DFT results

Calculations on a C atom (in CH3; bonded to 3 H, and to 3 Co of the surface; one of 2 alike) of reacted GaMe3 (split into CH3Ga (on Co) and 2 × CH3 (on Co)) on pristine Co(0001) (coverage 1.19 × 10¹⁴ cm⁻²) with r2SCAN ΔSCF on r2SCAN+rVV10 geometries (remark: its lab check passed, but had no case like this; other products may be lower) yield a C 1s core-level binding energy relative to EF (calibrated against one experimental peak) of 283.86 eV.

Calculations on a free-standing (110) film of 7 cation layers cut from monoclinic (P21/c) Hf0.5Zr0.5O2 (Hf and Zr in alternate planes, bare) with HSE06 on r2SCAN+rVV10 geometries (remark: not checked against measurements) yield a surface formation energy (mean of both faces) of 1.6 J m-2, an E_rel (reference: bulk monoclinic P21/c) of 550.9 meV per cation, a ΔE_bulk of the parent phase relative to the m-phase (P21/c) of 0.1 meV per cation and an absolute vacuum-level difference between the two surfaces of 0.13 eV.

With ωB97M-V//ωB97X-D3(BJ), we obtain for gaseous InMe2(OtBu) (name: (tert-butoxo)dimethylindium) a ΔE_relax (cation, neutral geometry → cation geometry) of -0.82 eV.

Calculations on the reaction SiCl2F2* → SiClF2* + Cl* on Si-terminated NbSi2(10-12) with harmonic transition-state theory on RPBE//rev-vdW-DF2 (remark: the reactant is unbound in this method, so this means little) yield a log10 of the forward rate constant in s⁻¹ at 200 °C of 5.0, a log10 of the forward rate constant in s⁻¹ at 300 °C of 6.3 and a log10 of the forward rate constant in s⁻¹ at 400 °C of 7.1.

Calculations on one In atom on free-standing graphene with a divacancy whose 4 rim atoms are replaced by N with RPBE on r2SCAN+rVV10 geometries (remark: the same calculation in r2SCAN+rVV10 missed its lab check) yield a binding energy at the most stable site, relative to the free atom (positive = bound) of 2.89 eV, an energy at the penetration transition state, referenced to the free atom of -1.23 eV, an energy relative to an adatom on the pristine sheet at its deepest site of -2.52 eV and a ΔETS for passing through the sheet (ref. adatom on pristine sheet) of -0.86 eV.

With r2SCAN (VASP), we obtain for interstitial Pd at the intrinsic stacking fault on (111) in Ge in Fd-3m (charge 0, relative to its lowest site in the bulk) (remark: not checked against measurements; the reference site may not be converged) a site energy at 0.0 Å from the fault center with 6 Ge neighbors of -0.223 eV, a site energy at 1.6 Å from the fault center with 6 Ge neighbors of -0.047 eV, a site energy at 1.7 Å from the fault center with 6 Ge neighbors of 0.049 eV, a site energy at 3.1 Å from the fault center with 6 Ge neighbors of -0.097 eV, a site energy at 11.5 Å from the fault center with 6 Ge neighbors of 0.008 eV and a site energy at 13.1 Å from the fault center with 6 Ge neighbors of 0.024 eV.

Calculations on the reaction 2 NiCp(NO)(g) + 2 SiHCl3(g) + H2(g) → Ni2Si(s) + SiCl4(g) + 2 CpH(g) + 2 NO(g) + 2 HCl(g) with rev-vdW-DF2 (remark: this method missed its lab check, putting depositions too far uphill) yield a ΔEel for the reaction of 1.91 eV, a reaction free energy at 200 °C with each gas at 1 bar of 0.46 eV, a reaction free energy at 300 °C with each gas at 1 bar of 0.16 eV and a reaction free energy at 400 °C with each gas at 1 bar of -0.13 eV.

Calculations on the reaction HCl(g) → Cl* + H* (dissociative adsorption) at the two atoms of one dimer (bare As and bare As) on GaAs(001)-β2(2×4), clean (top-layer dimer, 2.55 nm² cell) with transition-state theory on HSE06-D3(BJ)//r2SCAN+rVV10 (remark: r2SCAN+rVV10 missed its lab check on barriers; the saddle may be that of another motion) yield a log10 of the gas-surface reaction rate in s⁻¹ per free site at a reactant gas pressure of 1 Torr and 400 °C of -2.2, a log10 of the gas-surface reaction rate in s⁻¹ per free site at a reactant gas pressure of 1 Torr and 550 °C of -1.3, a log10 of the gas-surface reaction rate in s⁻¹ per free site at a reactant gas pressure of 1 Torr and 700 °C of -0.6, a log10(k/s⁻¹) from an intermediate at 400 °C of -2.9, a log10(k/s⁻¹) from an intermediate at 550 °C of 0.0 and a log10(k/s⁻¹) from an intermediate at 700 °C of 2.0.

Calculations on La on C's site in 3C-SiC in F-43m (charge +3, La relaxed off the site) with PBEsol (partly with r2SCAN force constants) + T-matrix (remark: not checked against measurements; the defect's scattering is probably a little low; a weak resonance can come from the cell's size; from a small supercell, whose images affect the defect strongly) yield a phonon-scattering resonance frequency f_res of 2.9 THz.

With ωB97M-V//ωB97X-D3(BJ), we obtain for the gas-phase dissociation CoCp(CO)⁻ → Co(CO)⁻ + Cp (remark: not checked against measurements; spin-contaminated) a dissociation energy at 0 K of 4.03 eV.

With optB88-vdW//rev-vdW-DF2, we obtain for Ta(HBr)(NH2)Br3* → Ta(NH2)Br3* + HBr* on TaN(10-11) (ε phase, N-term.) (remark: the same calculation in rev-vdW-DF2 missed its lab check; no saddle was found on the path) a forward barrier on the proposed reaction coordinate, measured from the adsorbed reactant of 0.07 eV.

With r2SCAN on r2SCAN+rVV10 geometries, we obtain for an N atom (in C10H24MoN3; bonded to 2 C and Mo, and to Hf of the surface) of the adsorbed product of the step O-H* + Mo(NtBu)2(NMe2)2 → O-Mo(NtBu)2(NMe2)* + HNMe2 on monoclinic HfO2(-111) hydroxylated to 2.3 bridged and 2.3 terminal OH groups/nm² (coverage 0.76 × 10¹⁴ cm⁻²) (remark: the product may have lower forms) a ground-state Bader charge of N of -1.25 e, an atoms-in-molecules (AIM) charge on N with the core vacancy present and its charge counted of -1.19 e and a core-hole-induced increase in the adsorbate's Bader electron count (overestimates CT) of 0.24.